Task: estimate the DFT (PBE) result for Sc$_{2}$MgAl$_{2}$Si$_{2}$ in C2/m, #12.
Answer: heat of formation -0.48 eV per atom

Q: What does r²SCAN+U give for Ba$_{5}$La$_{2}$Cr$_{2}$O$_{11}$ in I4/mmm, #139?
A: The total magnetic moment per atom is 0.00 μ_B/atom.